DFT results

With optB86b-vdW, we obtain for trirutile CoSb₂O₆ a formation enthalpy of -1.36 eV atom⁻¹.